Simulation summary

1. Mg2Rh9Zn (#123): r2SCAN NN Rh–Rh separation 2.67 Å, nearest-neighbour Rh–Zn distance 2.67 Å, nearest-neighbour Mg–Rh distance 2.70 Å